Calculated properties

Ca₂SeS (P4/nmm), conduction electrons by r2SCAN+SOC -> Seebeck coefficient α for a doping density of 1e+18/cm³ at 900 K -643 μV K⁻¹, Seebeck coefficient α for a doping density of 1e+19/cm³ at 900 K -445 μV K⁻¹, Seebeck coefficient α for a doping density of 1e+20/cm³ at 900 K -252 μV K⁻¹, Seebeck coefficient α for a doping density of 1e+21/cm³ at 900 K -93 μV K⁻¹